Computed values

GGA-PBEsol predicts that Mg4RhAg [P4/mmm] (at 3 GPa) has a lowest optical phonon at the zone centre (negative if imaginary) of 72.68 cm⁻¹.

r²SCAN gives PbGe₂Si₂ [Imm2, No. 44] a lowest optical phonon at the zone centre (negative if imaginary) of 36.76 cm⁻¹.

PET-OMAD-S+D3(BJ) (machine-learned potential) predicts that Na₂InGaH₄ [Amm2, No. 38] has a lowest optical phonon at the zone centre (negative if imaginary) of 56.65 cm⁻¹.

PET-OMat-S (machine-learned potential) predicts that Ca₂CdIn [P4/mmm, No. 123] has a lowest optical phonon at the zone centre (negative if imaginary) of 69.10 cm⁻¹.